Calculated properties

compound	symmetry	theory	ε$_∞$ (isotropic average)	directionally averaged long-wavelength refractive index
CaPbGeO4	Fdd2	r2SCAN	4.151	2.037